crystal & symmetry & case & theory & remark & net moment [μB/atom] \\
\hline
OsCsBr$_{6}$ & R-3m & - & rVV10+SOC & - & 0.3 \\
BaSrScFeO6 & F-43m & - & TASK & not the ground state & 0.3 \\
Ba2CoOsO6 & P4/mmm & P4/mmm order with 33% unlike pairs & PBEsol & - & 0.3 \\
ZnFe$_{2}$RuC & P4/mmm & - & mBEEF & - & 0.8 \\
VW$_{3}$S$_{3}$Se$_{5}$ & P3m1 & - & LDA & - & 0.0 \\
PdIrSrO$_{6}$ & P312 & - & r2SCAN & - & 0.3 \\
MnMgSe$_{2}$ & P-4m2 & external pressure of 6 GPa & TPSSh & - & 1.2 \\
CuCoO$_{4}$ & I4$_{1}$md & external pressure of 16 GPa & HSE06 & - & 0.3 \\
Co$_{6}$RhRu$_{3}$ & P3m1 & uniaxial [1-100] strain of +3% & HSE06 & doubtful & 1.5 \\
Co$_{2}$ZrEr & Fm-3m & biaxial ε$_{∥}$ = -1.5%, (110) plane & r2SCAN & - & 1.1 \\
TiTaCoSi2 & I-4m2 & - & r2SCAN & - & 0.5 \\
Mo$_{3}$VS$_{7}$Te & P3m1 & at the lattice parameters of TaMo$_{3}$S$_{7}$Te & rev-vdW-DF2 & - & 0.1 \\
Ni$_{2}$PdPtMn$_{2}$ & P4/mmm & external pressure of 4 GPa & PBEsol & - & 1.5 \\
MgMnRu2 & R-3m & +3% biaxial strain in the (0001) plane & PBEsol & - & 0.0 \\
Ni$_{3}$Co$_{3}$FeMn & Cccm & biaxial ε$_{∥}$ = +2%, (001) plane & BEEF-vdW & - & 1.6 \\
Zn$_{2}$NiPd$_{3}$ & P4/mmm & - & PBEsol+SOC & - & 0.1 \\